Simulation summary

[r2SCAN+rVV10 shifted to the HSE06 gap] C₁₃H₁₂N₄O₂S₂ in P-1, triclinic: onset of direct absorption at 1 per μm = 3.92 eV, calculated onset above band gap = 0.01 eV, onset of direct absorption at 10 per μm = 4.36 eV, direct absorption at 589 nm = 0.00 per μm, efficiency of an ideal solar cell 0.5 μm thick by direct absorption = 0.1 %
[DFT (r2SCAN)] gadolinium aluminum germanide (Gd₂Al₃Ge₄) in Cmce, orthorhombic: electrons per atom (filled shells, Ge 4s) = 1.3, band centre from the Fermi level (filled shells, Ge 4s) = -8.90 eV, electrons per atom (filled shells, Ge 4p) = 2.9, band centre from the Fermi level (filled shells, Ge 4p) = -3.48 eV